First-principles data

monoclinic Ni3Bi4 in C2/m, No. 12; MACE-MPA-0 (machine-learned potential); average volume per atom 22 Å³ per atom
rhombohedral ScInO3 in R-3, No. 148; DFT-PBEsol; average volume per atom 12 Å³ per atom